- Rh6AsP3 [Fmm2]: SCAN (remark: doubtful: it includes the strain energy of another functional's geometry) energy of formation -0.69 eV/atom
- CsRb2AsF6 [R3]: mBEEF energy of formation -2.71 eV/atom